Calculated properties

TiN(100) (clean surface), Mo(CO)6 adsorbed on a full inhibitor layer of butylamine (bound by BuNH2 → C4H10N* + ½ H2; 5.6 per nm²), less one molecule per cell,, 1.78 nm² cell by r2SCAN+rVV10 (remark: the adsorbed precursor has a lower state, perhaps behind a barrier) => shortest distance from the molecule's O to the surface's Ti 2.32 Å, vertical position of the precursor's Mo atom relative to the topmost non-hydrogen atom of the unperturbed layer, positive above -2.4 Å, q_Bader of the adsorbed molecule -0.46 e